First-principles data

formula, space group, case, method, softest optical mode frequency at q = 0 (negative if unstable) [cm⁻¹]
Ga2AlAs3, Imm2, -1% biaxial strain in the (001) plane, DFT-PBEsol, 74.44